{"compound": "Cu4Ge2Se3S3", "space_group": "Pmm2", "system": "Pmm2 order with 56% unlike pairs", "method": "SCAN", "density of states within about 0.4 eV of the Fermi energy [states/eV per atom]": 0.162}
{"compound": "NbWRe2Te8", "space_group": "Pmm2", "method": "MS0", "density of states within about 0.4 eV of the Fermi energy [states/eV per atom]": 0.491}
{"compound": "BaMn2Ge2", "space_group": "I4/mmm", "system": "no spin", "method": "r2SCAN", "density of states within about 0.4 eV of the Fermi energy [states/eV per atom]": 1.421}
{"compound": "Ta5B6", "space_group": "Cmmm", "method": "r2SCAN-L", "density of states within about 0.4 eV of the Fermi energy [states/eV per atom]": 0.255}
{"compound": "Sr3Ag2Zn2P4", "space_group": "P-3m1", "system": "+1.2% biaxial strain in the (10-10) plane", "method": "PBEsol", "density of states within about 0.4 eV of the Fermi energy [states/eV per atom]": 0.111, "E(ε) − E(0) [meV/atom]": 2.203, "mean in-plane stress (negative in compression) [GPa]": 1.444}
{"compound": "Be3CdCu3S7", "space_group": "R3m", "method": "BEEF-vdW", "density of states within about 0.4 eV of the Fermi energy [states/eV per atom]": 0.461}
{"compound": "Y6In3O2", "space_group": "I4/mmm", "system": "+2.4% biaxial strain in the (001) plane", "method": "HISS", "density of states within about 0.4 eV of the Fermi energy [states/eV per atom]": 0.313, "E(ε) − E(0) [meV/atom]": 9.565, "mean in-plane stress (negative in compression) [GPa]": 2.903}
{"compound": "MnFe2Si", "space_group": "P4/mmm", "system": "spins up-up-down", "method": "r2SCAN", "density of states within about 0.4 eV of the Fermi energy [states/eV per atom]": 0.566, "spin polarisation near the Fermi level [%]": 18.21, "largest local spin magnetic moment μ_spin [Bohr magnetons]": 3.056, "ΔE vs. the calculation with initially parallel spins [meV per Mn atom]": 147.1}
{"compound": "Pt5Se6Te4", "space_group": "P-3m1", "system": "+0.75% uniaxial strain along [1-100]", "method": "rVV10", "density of states within about 0.4 eV of the Fermi energy [states/eV per atom]": 0.394, "E(ε) − E(0) [meV/atom]": 0.418, "longitudinal stress in uniaxial tension (+) or compression (−) [GPa]": 0.779}
{"compound": "Mn5Ni6Al", "space_group": "Immm", "method": "HSE03", "density of states within about 0.4 eV of the Fermi energy [states/eV per atom]": 0.180, "spin polarisation near the Fermi level [%]": 28.88, "largest local spin magnetic moment μ_spin [Bohr magnetons]": 4.013}
{"compound": "Y3InN2", "space_group": "P63/mmc", "system": "at 16 GPa", "method": "TM", "density of states within about 0.4 eV of the Fermi energy [states/eV per atom]": 0.386}
{"compound": "BaTiRuO6", "space_group": "P-31m", "method": "optPBE-vdW", "density of states within about 0.4 eV of the Fermi energy [states/eV per atom]": 0.804}
{"compound": "NaLaNiCuAs2", "space_group": "P-6m2", "method": "PBEsol", "density of states within about 0.4 eV of the Fermi energy [states/eV per atom]": 0.528}
{"compound": "Pd5Ge", "space_group": "Cmme", "method": "r2SCAN", "density of states within about 0.4 eV of the Fermi energy [states/eV per atom]": 0.740}
{"compound": "Ta2V2CrRh", "space_group": "P2/m", "method": "r2SCAN+rVV10", "density of states within about 0.4 eV of the Fermi energy [states/eV per atom]": 0.708, "energy difference ΔE with respect to the Amm2 ordered configuration [meV/atom]": 46.05}
{"compound": "VMo2PtSe8", "space_group": "P2/m", "method": "r2SCAN+rVV10", "density of states within about 0.4 eV of the Fermi energy [states/eV per atom]": 0.477, "spin polarisation near the Fermi level [%]": 26.97, "largest local spin magnetic moment μ_spin [Bohr magnetons]": 1.599}
{"compound": "MoAu5", "space_group": "P2/m", "system": "-1.6% biaxial strain in the (001) plane", "method": "PBEsol", "density of states within about 0.4 eV of the Fermi energy [states/eV per atom]": 0.863, "largest local spin magnetic moment μ_spin [Bohr magnetons]": 1.133, "E(ε) − E(0) [meV/atom]": 2.620, "mean in-plane stress (negative in compression) [GPa]": -1.381}
{"compound": "C12H12Br2Cl2AuN2", "space_group": "P-1", "system": "+2.4% uniaxial strain along [100], other dimensions held", "method": "r2SCAN+D3(BJ)", "density of states within about 0.4 eV of the Fermi energy [states/eV per atom]": 0.091}
{"compound": "Ti2TaMoGe2", "space_group": "Pmc21", "system": "on the lattice of Hf2TaMoGe2", "method": "PBEsol", "density of states within about 0.4 eV of the Fermi energy [states/eV per atom]": 0.450}
{"compound": "TiHf2VO8", "space_group": "C222", "system": "-1% biaxial strain in the (100) plane", "method": "r2SCAN", "remark": "doubtful: the cells may be in different spin or electronic states, so their differences needn't come from the stated change", "density of states within about 0.4 eV of the Fermi energy [states/eV per atom]": 0.121}
{"compound": "Ru7GeSi6", "space_group": "P4/mmm", "method": "r2SCAN", "density of states within about 0.4 eV of the Fermi energy [states/eV per atom]": 0.154}
{"compound": "Pt4Se7Te", "space_group": "P3m1", "method": "optB88-vdW", "density of states within about 0.4 eV of the Fermi energy [states/eV per atom]": 0.291}
{"compound": "InAl7N2Sb6", "space_group": "Pmm2", "system": "on the lattice of InAl7N2As6", "method": "r2SCAN", "density of states within about 0.4 eV of the Fermi energy [states/eV per atom]": 0.368}
{"compound": "Sc4InB2N7", "space_group": "R-3m", "system": "at 4.5 GPa", "method": "PBEsol", "density of states within about 0.4 eV of the Fermi energy [states/eV per atom]": 0.102}
{"compound": "Mn2Pd12BiSb", "space_group": "I4/mmm", "system": "spins alternating (101) planes", "method": "PBEsol", "density of states within about 0.4 eV of the Fermi energy [states/eV per atom]": 0.719, "largest local spin magnetic moment μ_spin [Bohr magnetons]": 3.914, "energy referenced to the solution from a ferromagnetic initial guess [meV per Mn atom]": 37.36}
{"compound": "MnCu14Sn", "space_group": "P4/mmm", "method": "HSE06", "density of states within about 0.4 eV of the Fermi energy [states/eV per atom]": 0.222, "spin polarisation near the Fermi level [%]": 0.39, "largest local spin magnetic moment μ_spin [Bohr magnetons]": 4.384}
{"compound": "ZrIrCuAl", "space_group": "F-43m", "method": "LDA", "density of states within about 0.4 eV of the Fermi energy [states/eV per atom]": 0.606}
{"compound": "In5Ga3As8", "space_group": "C2/m", "system": "on the lattice of In5Ga3Sb8", "method": "HISS", "density of states within about 0.4 eV of the Fermi energy [states/eV per atom]": 0.307}
{"compound": "NiLu2S4", "space_group": "Fd-3m", "method": "r2SCAN", "remark": "not the ground state", "density of states within about 0.4 eV of the Fermi energy [states/eV per atom]": 0.474, "spin polarisation near the Fermi level [%]": -96.65, "largest local spin magnetic moment μ_spin [Bohr magnetons]": 1.411}
{"compound": "TaMoSi2C4", "space_group": "P3m1", "method": "r2SCAN", "density of states within about 0.4 eV of the Fermi energy [states/eV per atom]": 0.374}
{"compound": "Zr4GaB", "space_group": "P4/mcc", "system": "at 2.5 GPa", "method": "optPBE-vdW", "density of states within about 0.4 eV of the Fermi energy [states/eV per atom]": 1.075}
{"compound": "Ni7PtSn8", "space_group": "P-3m1", "method": "vdW-DF", "density of states within about 0.4 eV of the Fermi energy [states/eV per atom]": 0.525}